crystal & space group & case & functional & remark & electron effective mass [m_e] \\
\hline
zinc-blende BeS & F-43m & +2% biaxial strain in the (001) plane & PBEsol & - & 0.37 \\
trigonal Cd5ZnSSe5 & #156 & biaxially strained by -1% in the (0001) plane & r²SCAN & - & 0.11 \\
rhombohedral AgGaS2 & #166 & - & optB88-vdW & - & 0.16 \\
triclinic C10H4N2S2 & #2 & 4 GPa & rVV10 & - & 1.61 \\
Rb2TiWN4 & I-4 & -1% biaxial strain in the (001) plane & HISS+SOC & - & 0.59 \\
monoclinic HfPoSe4 & #10 & - & r2SCAN+rVV10 & doubtful & 0.27 \\
triclinic C16H12N8Se2 & #2 & 1.5 GPa & SOGGA & doubtful & 5.74 \\
CH3SiNO & Pnma & - & r2SCAN+rVV10 & - & 1.05 \\
orthorhombic AuS2Cl & #20 & -0.5% uniaxial strain parallel to [100] & PBEsol+D3 & - & 0.43 \\
monoclinic C18H16S2 & #14 & 4.5 GPa & r2SCAN+D3(BJ) & - & 2.24 \\
rhombohedral PbLa2ZrO6 & #155 & - & r2SCAN+rVV10 & - & 1.69 \\
rhombohedral Cd5Zn2Se7 & #160 & - & AM05 & - & 0.07 \\
trigonal Sn3S5Te & #157 & - & LAK & - & 0.42 \\
Ga4BPAs4 & Imm2 & - & TASK & - & 0.30 \\
Pb3Cd2Se2Te3 & R3m & - & r²SCAN & - & 0.17 \\
monoclinic Al2Se3S2 & #8 & in the Ga2Se3S2 lattice & mTASK & - & 0.82 \\